Simulation summary

hexagonal Cd1 K2 [P6/mmm, hexagonal] / LDA / E_f: 0.12 eV atom⁻¹
InGa5P2Sb4 [P3m1] / HSE06 (remark: doubtful: it includes the strain energy of another functional's geometry) / E_f: -0.22 eV atom⁻¹
LaMn2GeSi [I4mm] / PBEsol / E_f: -0.53 eV atom⁻¹
tetragonal Ga5 Ni2 Pt2 Ru1 [P4mm, tetragonal] / PBEsol / E_f: -0.44 eV atom⁻¹
trigonal S1 Se5 Sn5 Te4 [P3m1, trigonal] / r2SCAN+D3(BJ) / E_f: -0.30 eV atom⁻¹
Cs2PdH6 [Fm-3m] / SOGGA / E_f: -0.27 eV atom⁻¹
tetragonal Ir3 Mo1 [I4/mmm, tetragonal] / r2SCAN / E_f: -0.25 eV atom⁻¹
rhombohedral Hf1 Ni2 Ru6 Sc3 [R3m, rhombohedral] / PBEsol / E_f: -0.39 eV atom⁻¹
orthorhombic C4 Ni1 Sc2 [Ibam, orthorhombic] / BEEF-vdW (remark: doubtful: it includes the strain energy of another functional's geometry) / E_f: -0.32 eV atom⁻¹
orthorhombic S1 Sn2 Te1 [Amm2, orthorhombic] / r2SCAN+rVV10 / E_f: -0.33 eV atom⁻¹
SrNbSe3 [Pm-3m] / PBEsol / E_f: -1.07 eV atom⁻¹
antiperovskite Ba3SnO / MACE-MPA-0 (machine-learned potential) / E_f: -1.45 eV atom⁻¹
tetragonal Hg5 La1 Sr4 [P4/mmm, tetragonal] / MACE-MPA-0 (machine-learned potential) / E_f: -0.53 eV atom⁻¹
hexagonal Al2 Pu1 [P6/mmm, hexagonal] / rev-vdW-DF2 (remark: not the ground state; doubtful: it includes the strain energy of another functional's geometry) / E_f: -0.40 eV atom⁻¹ [measured: Al2 Pu1 (Fd-3m): formation enthalpy = -0.4902 eV/atom]
GeSn3S5Te3 [P3m1] / rev-vdW-DF2 / E_f: -0.24 eV atom⁻¹
trigonal Hf1 N3 Nb1 Zr1 [P3m1, trigonal] / PBEsol / E_f: -1.67 eV atom⁻¹
trigonal S3 Se7 Sn2 Ti3 [P3m1, trigonal] / rev-vdW-DF2 / E_f: -0.87 eV atom⁻¹
tetragonal Al6 Ir1 Ni4 Rh1 [I4mm, tetragonal] / optB88-vdW / E_f: -0.76 eV atom⁻¹
hexagonal Bi2 Ta3 V1 Zr3 [P-62m, hexagonal] / r2SCAN+SOC / E_f: -0.07 eV atom⁻¹
Ca8Zn6AlCd [Cmmm] / SevenNet-l3i5 (machine-learned potential) / E_f: -0.25 eV atom⁻¹
cubic Co7 Ge6 Zr4 [Im-3m, cubic] / TM (remark: doubtful: it includes the strain energy of another functional's geometry) / E_f: -0.72 eV atom⁻¹
Ag2UO4 [Cmmm] / r2SCAN+D3(BJ) / E_f: -1.80 eV atom⁻¹
trigonal Mo3 Nb4 W2 [P-3m1, trigonal] / PET-OMAD-S (machine-learned potential) / E_f: -0.08 eV atom⁻¹
ZrRuCoMg [F-43m] / AM05 (remark: doubtful: it includes the strain energy of another functional's geometry) / E_f: -0.18 eV atom⁻¹
tetragonal Al1 Cr1 La2 O6 [P4/mmm, tetragonal] / HSE06 (remark: not the ground state) / E_f: -3.22 eV atom⁻¹
triclinic Hg3 S1 Te2 [P1, triclinic] / r2SCAN+D4 (remark: doubtful: it includes the strain energy of another functional's geometry) / E_f: -0.16 eV atom⁻¹
tetragonal Fe1 Ni3 Pt4 [I4/mmm, tetragonal] / PBEsol / E_f: -0.14 eV atom⁻¹
LiTiZr2O6 [I4/m] / MS2 (remark: doubtful: it includes the strain energy of another functional's geometry) / E_f: -2.88 eV atom⁻¹
tetragonal Bi1 I1 Mg2 [P4/mmm, tetragonal] / LDA (remark: doubtful: it includes the strain energy of another functional's geometry) / E_f: -0.56 eV atom⁻¹
trigonal Cl6 Ir1 Mg1 Rb1 [P312, trigonal] / r2SCAN / E_f: -1.54 eV atom⁻¹
Ru6CoAl [Pm-3] / PBEsol / E_f: 0.27 eV atom⁻¹
rhombohedral Al3 As2 B2 Sb3 [R3m, rhombohedral] / r2SCAN / E_f: 0.08 eV atom⁻¹